Simulation summary

r²SCAN+rVV10 shifted to the HSE06 gap predicts that BaCaZnTe3 in Cmcm has a na(589 nm) of 2.82, a refractive index along the b axis at 589 nm of 2.79 and a refractive index n in the crystallographic c direction at λ = 589 nm of 2.82.

r²SCAN gives Ag₈SeS₂ in C2/m a CIE L* of 67, a CIE a* of 1, a CIELAB b* of 4 and a CIELAB chroma C* of 4.

r²SCAN gives BaCaAl in I4mm an average atomic basin volume of barium from Bader analysis of 37.5 Å3, an average atomic basin volume of calcium from Bader analysis of 25.3 Å3 and an average atomic basin volume of aluminum from Bader analysis of 50.6 Å3.

r²SCAN shifted to the HSE06 gap predicts that K₂Sc₂P₂O in I4/mmm has a static index of refraction (electronic only) of 2.81, a high-frequency relative permittivity of 7.90, a refractive index at a wavelength of 589 nm of 3.12, a static electronic birefringence of 0.287, a refractive-index anisotropy at 589 nm of 1.036 and a direct absorption edge (α = 1 μm⁻¹) of 0.94 eV.

r²SCAN+U predicts that BiFe(BO₃)₂ in R-3 has an effective mass of electrons of 20.00 mₑ.

r²SCAN predicts that Mg3Ag4In in R-3m has a wavelength at the reflectance minimum of 730 nm and a dip reflectivity R_dip of 56 %.

r²SCAN gives Hf4MnIr2 in R-3m a density of states at the Fermi energy of 0.56 per eV per atom.

r²SCAN+rVV10 predicts that Cs₂RbAlSb₂ in Ibam has a hole eff. mass (c direction) of 0.58 mₑ, a m*h,a of 0.65 mₑ and a hole mass along the b-axis of 7.7 mₑ.

r²SCAN gives ZrNi₈Zn₃ in P3m1 a nearest-neighbour Ni–Ni distance of 2.31 Å, a minimum Ni–Zn interatomic distance of 2.63 Å and a minimum Zr–Ni interatomic distance of 2.73 Å.

r²SCAN predicts that CaAgO₂ in Cmme has a heat of formation of -1.73 eV per atom.

r²SCAN gives La₂Ir₃AgGa₄ in P-4m2 a minimum Ir–Ga interatomic distance of 2.49 Å, a minimum Ag–Ga interatomic distance of 2.55 Å and a minimum La–Ir interatomic distance of 3.28 Å.

r²SCAN predicts that MgCuAuIn in F-43m has a R at λ = 450 nm of 79 %, a R at λ = 550 nm of 73 %, a R at λ = 633 nm of 69 % and a R at λ = 650 nm of 69 %.

r²SCAN gives LiPrTiO₄ in P4/nmm a V/N of 12.1 Å^3/atom.

r²SCAN predicts that Mg₂Am₃Sb₃O₁₄ in R-3m has a saturation magnetic polarisation Js of 0.76 T.

r²SCAN+U shifted to the HSE06 gap gives Tl2CoF4 in C2/m a static index of refraction (electronic only) of 1.88, a high-frequency relative permittivity of 3.52, a refractive index at a wavelength of 589 nm of 1.92, a static electronic birefringence of 0.044, a refractive-index anisotropy at 589 nm of 0.052 and an Abbe no. of 26.

r²SCAN gives Ni₂CuAgN in P4/mmm a small-sphere absorption in water over the 400–700 nm range of 19 μm²/μm³ and a small-sphere absorption in water over the 700–1350 nm range of 7.7 μm²/μm³.

r²SCAN+rVV10 gives AgAl5Te8 in F-43m a splitting of the top two valence bands of 0.04 eV.

r²SCAN gives La₂PdCu in Amm2 a copper 3d occupation number per atom of 9.7 and an occupied Cu 3d band center relative to the Fermi level of -3.18 eV.

r²SCAN predicts that MgCu5Zn2 in P4/mmm has an ε″ (interband, 3 eV) of 9.6 and an ε″ (interband, 5 eV) of 5.5.

HSE predicts that C₁₂H₂₀CoN₂O₁₂ in P-1 has a max abs(m) in Co atomic spheres of 2.65 Bohr magnetons.

r²SCAN predicts that Ti3O in P312 has a heat of formation of -1.52 eV per atom.

r²SCAN gives Fe2SbS3 in Pm a heat of formation of -0.32 eV per atom.

r²SCAN shifted to the HSE06 gap gives RbMnScS₃ in Cmcm a direct absorption edge (α = 1 μm⁻¹) of 2.96 eV, a calculated onset energy in excess of the band gap Eg of 0.16 eV, a direct absorption edge (α = 10 μm⁻¹) of 3.16 eV, a direct-transition absorption coefficient α(589 nm) of 0.00 per μm and a limiting efficiency of a 0.5-micrometre-thick solar cell based on the direct absorption spectrum of 5.2 %.

HSE gives K₂MgCoF₆ in P4/mmm a calculated minimum direct band gap of 5.11 eV.

r²SCAN gives La2MnN3 in P1 a saturation magnetic polarisation Js of 0.19 T and a spin polarisation P(EF) of 100 %.

r²SCAN+U predicts that Rb₂AcNp₂O₇ in P2₁ has an average atomic basin volume of rubidium from Bader analysis of 27.1 Å3, an average atomic basin volume of actinium from Bader analysis of 21.2 Å3, an average atomic basin volume of neptunium from Bader analysis of 16.2 Å3 and an average atomic basin volume of oxygen from Bader analysis of 15.9 Å3.

r²SCAN+U predicts that Ca2CrVO6 in P21/c has a K/μ of 1.78, a longitudinal wave speed cL of 8.76 km s⁻¹, a transverse sound velocity of 4.96 km s⁻¹, an average elastic wave velocity vm of 5.52 km s⁻¹, a Debye temp. of 747 K and a minimum lattice thermal conductivity of 2.2 W m⁻¹ K⁻¹.

r²SCAN predicts that TiAg₉ in C2/m has a nearest-neighbour Ag–Ag distance of 2.86 Å and a minimum Ti–Ag interatomic distance of 2.87 Å.

r²SCAN+U+rVV10 predicts that LiTiBr₄ in P2/m has a heat of formation of -1.54 eV per atom.

r²SCAN gives Ni₉Sn₂S₂ in I-4m2 a CIE L* of 83, a CIE a* of 2, a CIELAB b* of 11 and a CIELAB chroma C* of 11.

r²SCAN+rVV10 gives La6Sb2PTe3 in C2/m an average partial charge on lanthanum by Bader partitioning of 1.57 e, an average partial charge on antimony by Bader partitioning of -1.68 e, an average partial charge on phosphorus by Bader partitioning of -1.92 e and an average partial charge on tellurium by Bader partitioning of -1.37 e.

HSE gives HfS₂I₂ in C2/m a calculated band gap of 2.40 eV.